Simulation summary

HSE06 on r2SCAN geometries gives an O atom (bonded to 1 In and 2 Ga at 1.87 to 2.07 Å) in InGaZnO4 quenched into the amorphous state at 3 K ps⁻¹ (quenched structure 5, no defects) (remark: such values missed their lab check; a learned potential made the glass) an oxygen-17 quadrupolar coupling C_Q of 5.45 MHz.
LAK + Boltzmann transport predicts that CsCl-type NiAl(110) with one adsorbed Al atom per cell (93 Å² surface cell) (remark: the same calculation in r2SCAN missed its lab check on pure metals) has a 1 - p (0 for a specular surface) of 0.464, a direction-averaged (ρ − ρ_bulk)·d per surface of a thick film of 6.46 μΩ cm nm, a Δρ·d per surface, thick-film limit, I ∥ [001] of 4.61 μΩ cm nm, a Δρ·d per surface, thick-film limit, I ∥ [1-10] of 8.31 μΩ cm nm, a diffuse scattering cross section per defect of 22.1 Å² and an increase in ρt over the clean surface, normalized to 1 defect per nm² of 3.08 μΩ cm nm.
r2SCAN+rVV10 gives the band of the O-H stretch of weakly hydrogen-bonded OH bonded to Si (one mode per cell) at the reacting site after the step O-H* + SiMe3Cl → O-SiMe2Cl* + CH4 on a-SiO2 (4.1 OH/nm²) (simulation cell of 1.5 nm²) (remark: such values missed their lab check in r2SCAN+rVV10; one small patch, and a learned potential made the glass; the product may have lower forms; rough for a hydrogen-bonded group) a fundamental frequency in the Morse oscillator model of 3358 1/cm.
rev-vdW-DF2 gives CH3CH2CH3 adsorbed on the (110) facet of tetragonal-phase MoSi2 terminated by molybdenum and silicon a shortest interfacial H–Mo bond, adsorbate H to surface Mo of 2.08 Å and a C–C bond distance in the adsorbate of 1.52 Å.
r2SCAN+rVV10//rev-vdW-DF2 gives WO adsorbed on Si-terminated t-WSi2(112) (remark: the same calculation in rev-vdW-DF2 missed its lab check) a reaction energy of formation from solid tungsten, gaseous H2O and gaseous H2 of -0.37 eV.
ωB97M-V//ωB97X-D3(BJ) predicts that gaseous GaF2(py) (name: difluoro(pyridine)gallium) (remark: not checked against measurements) has an adiabatic electron affinity (anion is a weakly bound complex of fragments) of 2.32 eV.
DFT (r2SCAN) gives the fluorine-on-oxygen substitutional defect in amorphous indium-gallium-zinc oxide (In:Ga:Zn molar ratio of 1:4:1) (O site with Ga, Zn and In neighbors at 1.82, 1.96 and 2.08 Å in the pristine host, Fermi level at the CBM, relative to ½F2 and ½O2) (remark: a learned potential made the glass; not checked against measurements; one site in one model) an E^f (q = +1) of -0.69 eV and an E^f (q = -1) of 0.30 eV.
DFT (r2SCAN) predicts that an O atom (of a hydroxyl; neighbours Zn at 1.90 Å (which has 4 O), Zn at 2.05 Å (4 O); H at 1.007 Å; 1.01 Å from the defect) at interstitial H (charge -1; as a hydroxyl; nearest metals Zn at 2.3 Å, Zn at 2.4 Å, Zn at 2.5 Å, In at 2.8 Å and Zn at 3.0 Å) in a-InZnO (In:Zn = 1:2) (remark: such values missed their lab check; a learned potential made the glass; metals trap two of the electrons, and in HSE06 such forms are almost never as stable as charge +1; the sign means little, as η is near 1) has an oxygen-17 quadrupolar coupling C_Q of 3.56 MHz and a quadrupolar asymmetry parameter ηQ of 0.90.
transition-state theory on rev-vdW-DF2//r2SCAN+rVV10 predicts that the reaction Hf(MeCp)2Me(OMe) → Hf(MeCp)2(OMe)* + Me* (Hf(MeCp)2Me(OMe) = methoxo(methyl)bis(methylcyclopentadienyl)hafnium) at a full inhibitor layer of acetic acid (bound by AcOH → C2H3O2* + ½ H2; 7.6 per nm²), less one molecule per cell, on bare Ru(0001) (1.57 nm² cell, gas at 10 Pa) (remark: not checked against measurements; a surface atom is drawn up, over an unknown barrier; from a constrained structure, not a true saddle; the final products' energy is unknown; the inhibitors move aside, over an unknown barrier; with estimated vibrations) has a base-10 logarithm of the per-site net rate in s⁻¹ at 150 °C, assuming no competing reactions of -52.9, a base-10 logarithm of the per-site net rate in s⁻¹ at 250 °C, assuming no competing reactions of -43.6 and a base-10 logarithm of the per-site net rate in s⁻¹ at 350 °C, assuming no competing reactions of -37.3.
rev-vdW-DF2 predicts that B2* → 2 B* on Ir(111) (remark: this method missed its lab check) has a transition-state energy relative to the adsorbed reactant of 0.72 eV.
ωB97M-V//r2SCAN+rVV10 predicts that HNMe2 adsorbed on chlorinated rutile TiO2(110), with 2.6 terminal Cl and 2.6 bridging Cl per nm² (molecular adsorption, coverage 0.87 nm⁻²) (remark: not checked against measurements; depends on the slab's thickness) has an adsorbate binding energy Eb (more negative = stronger binding) of -1.74 eV.
transition-state theory on rev-vdW-DF2//r2SCAN+rVV10 gives the reaction Hf(NMe2)4 → C8H23HfN4* + H* (by C-H scission; Hf(NMe2)4 = tetrakis(dimethylamido)hafnium) at a full inhibitor layer of ethanol (bound by EtOH → C2H5O* + ½ H2; 4.7 per nm²), less one molecule per cell, on bare Cu(111) (1.48 nm² cell, gas at 10 Pa) (remark: not checked against measurements; assumes that the H is carried off; from a constrained structure, not a true saddle; the inhibitors move aside, over an unknown barrier; with estimated vibrations) a base-10 logarithm of the per-site net rate in s⁻¹ at 150 °C, assuming no competing reactions of -13.0, a base-10 logarithm of the per-site net rate in s⁻¹ at 250 °C, assuming no competing reactions of -11.5 and a base-10 logarithm of the per-site net rate in s⁻¹ at 350 °C, assuming no competing reactions of -10.5.